First-principles data

Ni4YGe2 (Pnma) by DFT (r2SCAN) -> atomic volume 14.0 A^3/atom